Computed values

GaVSe4 (I-4) was studied in GGA-PBEsol (remark: doubtful), where its Hill shear modulus equals 12.95 GPa, its Hill-averaged Young's modulus equals 32.12 GPa, its stiffness matrix element C11 equals 32.67 GPa, its stiffness matrix element C12 equals 7.82 GPa, its stiffness matrix element C13 equals 16.90 GPa and its stiffness matrix element C33 equals 43.94 GPa. In the lab, GaSe (phase not stated) shows an electron affinity of 3.35 eV. Within r2SCAN+D3(BJ)-ATM, an isolated sheet of 4H-GaSe (thickness of 3 layers) is found to have an electron affinity χ of 3.7 eV. When ScAlO3 (perovskite, Pnma) is measured, the density is 4.28 g/cm³. ScAlO3 (R3c) was studied in LDA, where its crystallographic density D_x equals 4.193 g/cm3, its nearest-neighbor distance averaged over all atoms equals 1.898 Å, its lattice constant a equals 5.031 Å, its c equals 13.00 Å and its average distance between Sc and its 6 nearest neighbours equals 2.111 Å. ZrInC2 (P2/m) was studied in GGA-PBEsol, where its mean atomic volume equals 13 Å3/atom. Within PET-MAD-S 1.6 (machine-learned potential), a neutral missing fluorine atom in Cd2NF (R-3m) (pure-element reservoirs, 28-atom supercell) is found to have a formation enthalpy of 4.5 eV. Within LDA, ThAl2Pt (Cmcm) is found to have a density of states within about 0.4 eV of the Fermi energy of 0.627 states/eV per atom. Within GGA-PBE, substitutional manganese (site 1 of 2) in R8 Ge (R-3) (doped with 12.5% manganese and biaxially strained by +2.4% in the (0001) plane) is found to have a density of states within about 0.4 eV of the Fermi energy of 0.455 states/eV per atom, a spin polarisation of the electronic states near the Fermi level of -21.86 %, a M_tot per cell of 0.586 μ_B and a maximum local spin moment of 0.621 μ_B. A neutral tin-on-cadmium antisite in In2CdSnO4 (Pmm2) (pure-element reservoirs, 32-atom supercell) was studied in PET-OMAD-S (machine-learned potential), where its formation enthalpy equals 0.0 eV. Within GGA-PBE, the (11-20) surface of TaNbFe4Al2 (R-3m) (10.4 Å film) (remark: doubtful) is found to have a surface energy γ of 2.7 J m-2. a (11-20)-oriented CdZnSSe surface (P3m1) (slab thickness = 8.1 Å) was studied in PBE0@PBE, where its electron affinity χ equals 3.4 eV. Within r2SCAN+D3(BJ)-ATM, a neutral missing vanadium atom (site 3 of 3) in NbVN2 (P-6) (pure-element reservoirs, 36-atom supercell) is found to have a formation enthalpy of 4.8 eV. HfZrSeS5 (Pm) was studied in rev-vdW-DF2, where its orientationally averaged effective hole mass (harmonic average) equals 0.620 mₑ. Within GGA-PBEsol, C15 NbCr2 (Fd-3m) (remark: doubtful) is found to have a density of states within about 0.4 eV of the Fermi energy of 1.022 states/eV per atom. Experiment gives undoped SrTiO3 (Pm-3m) a band gap of 3.2 eV (298 K). Ga substituting for Ti in cubic SrTiO3 (Pm-3m) (1 in 7) was studied in r²SCAN, where its calculated maximum bandgap in the neighbourhood of the Fermi energy equals 2.634 eV and its calculated gap between the highest occupied and lowest unoccupied levels equals 0.000 eV. Within GGA-PBE, BaNa9 (P-6m2) is found to have a calculated band gap of 0.0 eV. Experiment gives Si3N4 (amorphous) a band gap of 5.0 eV (stoichiometric). Within GGA-PBEsol, β-Si3N4 (P63/m) is found to have a calculated band gap of 4.0 eV.